r2SCAN meta-GGA gives Hf2RhCu in P4/mmm a real part of the dielectric function at 633 nm of -5.6 and an imaginary part of the dielectric constant at a wavelength of 633 nm of 13.

r2SCAN meta-GGA predicts that ScZr in Cmcm has a real part of the dielectric function at 633 nm of 5.5 and an imaginary part of the dielectric constant at a wavelength of 633 nm of 30.

r2SCAN meta-GGA predicts that rhombohedral RuSc2Zn3 in R-3m has a real part of the dielectric function at 633 nm of 1.8 and an imaginary part of the dielectric constant at a wavelength of 633 nm of 22.

r2SCAN meta-GGA predicts that orthorhombic Au2La4N in Cmce has a real part of the dielectric function at 633 nm of -4.2 and an imaginary part of the dielectric constant at a wavelength of 633 nm of 12.

r2SCAN meta-GGA gives orthorhombic ordered YAs0.25P0.75 in Cmmm a real part of the dielectric function at 633 nm of 7.9 and an imaginary part of the dielectric constant at a wavelength of 633 nm of 10.

r2SCAN meta-GGA gives tetragonal Pd9TaY2 in P4/mmm a real part of the dielectric function at 633 nm of 13 and an imaginary part of the dielectric constant at a wavelength of 633 nm of 38.

r2SCAN meta-GGA gives monoclinic Ca2Ir2Mg3 in C2/m a real part of the dielectric function at 633 nm of -6.5 and an imaginary part of the dielectric constant at a wavelength of 633 nm of 14.

r2SCAN meta-GGA predicts that monoclinic C4CaLa in C2/m has a real part of the dielectric function at 633 nm of -0.75 and an imaginary part of the dielectric constant at a wavelength of 633 nm of 0.55.